At the SG4 level, the point defect Pt_Ag (site 1 of 3) in Ag4Ba2GaZn3 [C222, orthorhombic] (sublattice concentration 1/12) shows a DOS near EF (about ±0.4 eV) of 0.503 states/eV per atom. At the SCAN+rVV10 level, the point defect Nb_Pt in Cu3Pt [Pm-3m, cubic] (sublattice concentration 1/8) (remark: doubtful: the average over energy may be far from the value at the Fermi level itself, and can even change the other way) shows a DOS near EF (about ±0.4 eV) of 0.445 states/eV per atom. At the r²SCAN+D3(BJ) level, the point defect Hf_Ti in 1T-Se2Ti (Hf doping level: 11.1%) shows a DOS near EF (about ±0.4 eV) of 0.278 states/eV per atom. According to optB88-vdW, the point defect v_Ba^{×} (next to 3 Rh) in AgBa8Rh3 [R-3m, rhombohedral] (24-atom simulation cell) has a DOS near EF (about ±0.4 eV) of 0.707 states/eV per atom.